Simulation summary

* LaNi$_2$RuB in No. 123: DFT-r2SCAN lanthanum electric field gradient (V$_{zz}$) 1.77 ×10²¹ V/m², η$_Q$(La) 0.00, La quadrupolar coupling constant C$_Q$ (absolute value) 8.81 MHz, highest-frequency La NQR line 1.89 MHz, nickel electric field gradient (V$_{zz}$) 0.97 ×10²¹ V/m², η$_Q$(Ni) 0.28
* PrGdCu$_2$O$_2$Se$_2$ in No. 99: DFT-r2SCAN volume per atom 17 A^3/atom
* ZnTaO$_3$ in No. 2: DFT-r2SCAN stiffness coefficient c$_{45}$ -10.5 GPa, stiffness coefficient c$_{46}$ 2.3 GPa, stiffness coefficient c$_{56}$ -1.5 GPa
* MnPt$_6$Cu in No. 123: DFT-r2SCAN manganese electric field gradient (V$_{zz}$) -0.33 ×10²¹ V/m², η$_Q$(Mn) 0.00, Mn quadrupolar coupling constant C$_Q$ (absolute value) 2.65 MHz, highest-frequency Mn NQR line 0.794 MHz, copper electric field gradient (V$_{zz}$) 0.39 ×10²¹ V/m², η$_Q$(Cu) 0.00
* La$_3$Rh$_3$Bi$_4$ in No. 220: r2SCAN+rVV10 absorption cross section per unit volume of a small sphere in water from 400 to 700 nm 15 μm²/μm³, absorption cross section per unit volume of a small sphere in water from 700 to 1350 nm 7.5 μm²/μm³
* RbKCdO$_2$ in No. 107: DFT-r2SCAN volume per atom 23 A^3/atom
* YBiTe in No. 139: r2SCAN+rVV10 imaginary dielectric function ε$_2$ (interband only) at 3 eV 13, imaginary dielectric function ε$_2$ (interband only) at 5 eV 9.5
* Cs$_3$Li$_2$SnI$_9$ in No. 164: r2SCAN+rVV10 computed spin-orbit-corrected direct band-gap energy 0.16 eV
* BiGaCl4 in C2/c: r2SCAN+rVV10 formation energy -1.0 eV per atom
* HfNb$_2$C$_3$ in No. 71: DFT-r2SCAN hafnium electric field gradient (V$_{zz}$) 4.09 ×10²¹ V/m², η$_Q$(Hf) 0.69, Hf quadrupolar coupling constant C$_Q$ (absolute value) 333 MHz, highest-frequency Hf NQR line 67.7 MHz, niobium electric field gradient (V$_{zz}$) -0.79 ×10²¹ V/m², η$_Q$(Nb) 0.17
* Pt6TlSn in P4/mmm: DFT-r2SCAN number of electrons in occupied 5d states per Pt atom 9.0, occupied Pt 5d band centre relative to E$_F$ -3.08 eV, number of electrons in occupied 6s states per Tl atom 1.4, occupied Tl 6s band centre relative to E$_F$ -6.89 eV, number of electrons in occupied 6p states per Tl atom 2.0, occupied Tl 6p band centre relative to E$_F$ -4.48 eV
* CoPtTeO6 in P42nm: r2SCAN+U Te–O nearest-neighbor distance 1.94 Å, Pt–O nearest-neighbor distance 2.00 Å, Co–O nearest-neighbor distance 2.02 Å
* RhGe4P4 in P1: DFT-r2SCAN mean imaginary part of the interband dielectric function from 800 to 2500 nm 11
* Li$_2$ZnGe in No. 194: DFT-r2SCAN formation energy -0.4 eV per atom
* ordered Hf$_{0.5}$Zr$_{0.5}$Pt in No. 38: DFT-r2SCAN average Hf Bader charge 1.84 e, average Zr Bader charge 1.80 e, average Pt Bader charge -1.82 e
* Ag4SnSb in P4mm: DFT-r2SCAN formation energy 0.1 eV per atom